Computed values

Compound, Case, Method, Remark, Result
hydroxylated m-HfO₂(-111) slab with 2.3 singly coordinated and 2.3 bridge-bonded OH groups per nm² of surface, "N atom (bonded to 2 C and Sn; N-C 1.44 to 1.45 Å, N-Sn 2.08 Å) of intact adsorbed Sn(NMe2)4, adsorption density 0.76 nm⁻²", PBEsol ΔSCF on r²SCAN+rVV10 geometries, "not checked against measurements; at best metastable, as a reacted form is lower", core-level N 1s binding-energy shift (relative to N bonded to 2 C and Sn in gaseous Sn(NMe2)4) -1.05 eV
surface-hydroxylated m-ZrO₂(-111) (4.5 OH_br/nm²), "N atom (in C9H17N2O3Zr; bonded to 2 C and Zr, and to Zr of the surface; one of 2 alike) of the adsorbed product of the step O-Zr(C5H5)(NMe2)2* + O3 → O-Zr(C5H5)(NMe2)(NMeCH2-OOOH)* (earlier: ZrCp(NMe2)3 binds at O-H and loses NMe2 as HNMe2), adsorption density 0.75 nm⁻²", r²SCAN ΔSCF on r²SCAN+rVV10 geometries, not checked against measurements; the product may have lower forms, "core-level N 1s binding-energy shift (relative to N bonded to 2 C and Zr in gaseous ZrCp(NMe2)3, a mean over 3 such atoms) -0.08 eV; initial-state part of the N 1s shift (relative to N bonded to 2 C and Zr in gaseous ZrCp(NMe2)3, a mean over 3 such atoms) 0.96 eV; final-state (screening) part of the N 1s shift (relative to N bonded to 2 C and Zr in gaseous ZrCp(NMe2)3, a mean over 3 such atoms) -1.04 eV"
gallium(III) nitride (GaN), "complex formed by a B atom occupying a Ga lattice site and Li in an interstitial position, charge +1, atom: N with 1 B at 1.68 Å, 3 Ga at 2.01 to 2.05 Å and 1 Li at 2.29 Å, 1.7 Å from the defect", HSE06 ΔSCF on r²SCAN geometries, such values missed their lab check, core-level N 1s binding-energy shift (relative to the perfect crystal) 0.71 eV
α-cristobalite SiO₂(101) with 4.9 Q³ silanols/nm², "N atom (in C8H19HfN2O2; bonded to 2 C and Hf; one of 2 alike) of the adsorbed product of the step O-Hf(NEtMe)3* + AcOH → O-Hf(NEtMe)2(OAc)* + HNEtMe (earlier: Hf(NEtMe)4 binds at O-H and loses NEtMe as HNEtMe), adsorption density 0.61 nm⁻²", HSE06 ΔSCF on r²SCAN+rVV10 geometries, not checked against measurements; the product may have lower forms, core-level N 1s binding-energy shift (relative to N bonded to 2 C and Hf in gaseous Hf(NEtMe)4) -0.07 eV
AlN(10-10) (clean surface), "N atom (bonded to 2 C and Hf) of adsorbed HfCp(NMe2)3 (with a ligand detached from its metal), adsorption density 0.59 nm⁻²", HSE06 ΔSCF on r²SCAN+rVV10 geometries, "not checked against measurements; partly dissociated, with a bond stretched by over 18%; at best metastable, as a reacted form is lower", "core-level N 1s binding-energy shift (relative to N bonded to 2 C and Hf in gaseous HfCp(NMe2)3, a mean over 3 such atoms) 0.21 eV"
"Si₃N₄(0001) (β phase, NH₂: 6.0 nm⁻², NH: 6.0 nm⁻²)", "N atom (in C8H24N4Ta; bonded to 2 C and Ta; accepting an H bond from N; one of 4 alike) of the adsorbed product of the step N-H* + Ta(NMe2)5 → N-Ta(NMe2)4* + HNMe2, adsorption density 0.67 nm⁻²", PBEsol ΔSCF on r²SCAN+rVV10 geometries, not checked against measurements; the product may have lower forms, "core-level N 1s binding-energy shift (relative to N bonded to 2 C and Ta in gaseous Ta(NMe2)5, a mean over 5 such atoms) -1.26 eV"